Calculated properties

crystal & case & theory & remark & result \\
\hline
clean (110) surface of tungsten & full inhibitor layer of iodoethane (bound by EtI → C2H4* + I* + ½ H2), A = 1.48 nm², θ = 2.7 molecules nm⁻² & r²SCAN+rVV10 & this method missed its lab check on layers' densities and losses; the first product reacted further & mean energy of reaction per molecule -3.14 eV; adsorption reaction energy of the weakest-bound molecule in the layer (negative = exothermic) -2.71 eV \\
a regular In-O bond near the interface of amorphous Al2O3 on amorphous InGaZnO4 & 2.0 Å into the amorphous InGaZnO4 from interface 1, total charge 0, reaction: among the atoms of In-O + HF, a step that breaks In-O, In-O, In-O, In-O, Zn-O, O-Al and O-H and forms In-O, In-O, In-F, In-O, O-Al, O-Al and O-H & DFT (r2SCAN) & one path at one site in one model; a more direct path may be much lower; not checked against measurements & ΔE‡ (forward) 0.79 eV; reverse activation energy 1.33 eV \\